Computed values

WC gives SrSi2 (space group P-3m1) a DOS within ~0.2 eV of E_F of 0.208 states/eV per atom and a mean Fermi velocity ⟨v_F⟩ of 6.266 10⁵ m/s.
vdW-DF gives HfSe (space group P6̄m2, No. 187) (lattice parameters set to TiSe values) a DOS within ~0.2 eV of E_F of 0.078 states/eV per atom.
DFT (PBEsol) gives MgIn₃ (space group I4/mmm, No. 139) a DOS within ~0.2 eV of E_F of 0.398 states/eV per atom and a mean Fermi velocity ⟨v_F⟩ of 12.16 10⁵ m/s.
r2SCAN meta-GGA gives Ta₅Hg (space group P4/mmm, No. 123) (lattice parameters set to Zr₅Hg values) a DOS within ~0.2 eV of E_F of 1.010 states/eV per atom.